Computed values

ωB97X-D3(BJ) predicts that the gas-phase ligand exchange SiH2I2 + BBr3 → SiHBrI2 + BHBr2 has an interatomic distance R(Si-Br) of the newly created bond in the first product of 2.20 Å, a MBO of the newly formed Si–Br bond in product 1 of 1.21, a Hirshfeld charge of Si in the first product of 0.23 e, a newly formed B–H bond distance in product 2 of 1.19 Å, a Mayer bond index for the B-H bond formed in the second product of 0.99 and a Hirshfeld charge of the boron atom in the second product of 0.12 e. ωB97X-D3(BJ) predicts that the transition state for gas-phase ligand exchange between MoBr4 and SiH(CH3)3 to give MoHBr3 and SiBr(CH3)3 (triplet PES) has a bond-forming Si···Br distance of 2.73 Å and a Mayer bond order between the bond-forming Si and Br atoms of 0.38.